First-principles data

We ran r2SCAN+U+rVV10 on orthorhombic AlCrO2Cl2 (space group Pmm2, orthorhombic) and found that its energy above hull (E_hull) is 90 meV/atom and its ρ_calc is 3.29 g/cm3.